Within r²SCAN+D3(BJ), Zr3S3Se2Te [P3m1, no. 156] (remark: doubtful) is found to have a N(E) within ~0.4 eV of E_F of 0.208 states/eV per atom.
Within HISS, ZrIrGa5 [P4/mmm, no. 123] is found to have a N(E) within ~0.4 eV of E_F of 0.278 states/eV per atom.
Within GGA-PBEsol, Sc4V3FeO12 [P-1, no. 2] is found to have a N(E) within ~0.4 eV of E_F of 0.466 states/eV per atom, a spin polarization P close to the Fermi level of 87.23 % and a largest atomic spin magnetic moment of 1.385 μB.
A tellurium substitutional on iodine (5-fold site) in Ba4PoI4 [C2/m, no. 12] (1 in every 12 substituted) was studied in HSE06, where its N(E) within ~0.4 eV of E_F equals 0.413 states/eV per atom.
An arsenic substitutional on phosphorus in Nb4CoP [P4/mcc, no. 124] (1 in every 4 substituted) was studied in r²SCAN, where its N(E) within ~0.4 eV of E_F equals 0.795 states/eV per atom.
A neutral La vacancy (next to 1 La, 12 Ni and 3 Y) in La3YNi8 [Cm] (36-atom cell) was studied in LDA, where its N(E) within ~0.4 eV of E_F equals 0.726 states/eV per atom.
Within r²SCAN, a bismuth substitutional on tantalum (next to 4 Ta and 12 V) in HfTa3V8 [P3m1, no. 156] (11.1% Bi doping) is found to have a N(E) within ~0.4 eV of E_F of 1.125 states/eV per atom.
A neutral copper-on-platinum antisite defect (next to 8 Al and 2 Ir) in IrPt2CuAl8 [C222, no. 21] (36 atoms per supercell) was studied in r²SCAN, where its N(E) within ~0.4 eV of E_F equals 0.384 states/eV per atom.
Within GGA-PBEsol, MgScPtCu [F-43m, no. 216] is found to have a N(E) within ~0.4 eV of E_F of 0.564 states/eV per atom.
ordered Zr0.5Ti0.5AsTe [Imm2, no. 44] was studied in OFR2, where its N(E) within ~0.4 eV of E_F equals 0.237 states/eV per atom.
Within mBEEF, Mg2Cu [Fddd, no. 70] is found to have a N(E) within ~0.4 eV of E_F of 0.319 states/eV per atom.
Within HSE06, a nickel substitutional on copper in Y2CuAl3 [P3m1, no. 156] (1 in every 4 substituted) is found to have a N(E) within ~0.4 eV of E_F of 0.425 states/eV per atom.